Computed values

Calculations on In1 La1 Ni1 in Pnma, no. 62 with DFT (PBEsol) yield a density of 8.07 g/cm³ and a states at Fermi level of 0.58 per eV per atom.
With DFT (r2SCAN), we obtain for Co1 Mn1 O10 Si2 Sr2 in P2₁/c, no. 14 a density of 4.54 g/cm³, an energy above competing phases of 66 meV/atom and a cohesive energy of 5.65 eV/atom.
With r2SCAN+rVV10, we obtain for RaBi2Te4 in R-3m a density of 7.21 g/cm³, an energy above competing phases of 76 meV/atom and a cohesive energy of 3.08 eV/atom.
Calculations on K2DyReO6 in Fm-3m with PBE0 yield a density of 6.22 g/cm³ and an energy above competing phases of 49 meV/atom.
Calculations on Pd1 Y2 in Pnma, no. 62 with DFT (PBEsol) yield a density of 6.43 g/cm³, an energy above competing phases of -4 meV/atom and a states at Fermi level of 1.11 per eV per atom.
With r2SCAN+U, we obtain for Fe1 Mg5 O6 in C2/m, no. 12 a density of 4.00 g/cm³ and an energy above competing phases of 11 meV/atom.
Calculations on K3 Li1 Si4 in Pnma, no. 62 with DFT (r2SCAN) yield a density of 1.65 g/cm³, an energy above competing phases of 17 meV/atom and a cohesive energy of 3.01 eV/atom.
With r2SCAN+rVV10, we obtain for Cd1 P1 Ra1 Se2 Sm1 in Cmcm, no. 63 a density of 6.62 g/cm³ and an energy above competing phases of 11 meV/atom.
With DFT (r2SCAN), we obtain for Zr2Ni2Sn in P4/mbm a density of 8.14 g/cm³, an energy above competing phases of 46 meV/atom, a cohesive energy of 5.38 eV/atom and a states at Fermi level of 0.46 per eV per atom.
Calculations on Cd2Zn3I8 in P21/m with r2SCAN+rVV10 yield a density of 5.05 g/cm³ and a cohesive energy of 2.09 eV/atom.
Calculations on Mg3 Mn1 O4 in Cmmm, no. 65 with r2SCAN+U yield a density of 4.08 g/cm³ and an energy above competing phases of 21 meV/atom.
Calculations on Ba6In2O9 in I4/m with DFT (r2SCAN) yield a density of 6.02 g/cm³, an energy above competing phases of 15 meV/atom and a cohesive energy of 5.03 eV/atom.
Calculations on Cu1 Ir1 O2 in R3̄m, no. 166 with DFT (r2SCAN) yield a density of 9.78 g/cm³, an energy above competing phases of 179 meV/atom and a cohesive energy of 4.74 eV/atom.
Calculations on RbYGeO4 in Pnma (no spin) with r2SCAN+rVV10 yield a density of 4.68 g/cm³ and a cohesive energy of 5.57 eV/atom.
Calculations on Sc2Ti6TaN9 in P-31m with DFT (r2SCAN) yield a density of 6.34 g/cm³, an energy above competing phases of 42 meV/atom, a cohesive energy of 6.76 eV/atom and a states at Fermi level of 0.39 per eV per atom.
With DFT (r2SCAN), we obtain for As2 K1 Li1 Mn2 in P4/nmm, no. 129 a density of 3.95 g/cm³, an energy above competing phases of 3 meV/atom and a cohesive energy of 3.14 eV/atom.
Calculations on Sr3C14O3 in P-1 with r2SCAN+rVV10 yield a density of 3.49 g/cm³, an energy above competing phases of 86 meV/atom, a cohesive energy of 6.94 eV/atom and a states at Fermi level of 0.13 per eV per atom.
With DFT (r2SCAN), we obtain for In1 Nb1 O5 Ti1 in Pnma, no. 62 (spin polarization neglected) a density of 4.87 g/cm³ and a cohesive energy of 6.12 eV/atom.
With DFT (r2SCAN), we obtain for N2 Pt1 Zr2 in P3̄m1, no. 164 a density of 8.89 g/cm³, an energy above competing phases of 280 meV/atom, a cohesive energy of 6.71 eV/atom and a states at Fermi level of 0.07 per eV per atom.
With r2SCAN+rVV10, we obtain for H2 N3 O1 Re1 W1 in Pm, no. 6 a density of 9.71 g/cm³, an energy above competing phases of -1 meV/atom and a cohesive energy of 5.50 eV/atom.
With r2SCAN+rVV10, we obtain for Mg4 S1 Se3 in P6̄m2, no. 187 a density of 3.87 g/cm³, an energy above competing phases of 29 meV/atom and a cohesive energy of 3.81 eV/atom.
With HSE06+D3, we obtain for Tl2S in P63/mmc a density of 8.36 g/cm³ and an energy above competing phases of 32 meV/atom. In experiments on Tl2S (carlinite, R-3), the density is 8.39 g/cm³ (single crystal).
Calculations on N6 Sc7 Sn2 in P6₃/mmc, no. 194 with r2SCAN+rVV10 yield a density of 5.13 g/cm³, an energy above competing phases of 38 meV/atom, a cohesive energy of 6.22 eV/atom and a states at Fermi level of 0.25 per eV per atom.
With DFT (r2SCAN), we obtain for Ni1 Pt3 W2 in Pmm2, no. 25 a density of 19.31 g/cm³, an energy above competing phases of 9 meV/atom, a cohesive energy of 6.55 eV/atom and a states at Fermi level of 0.55 per eV per atom.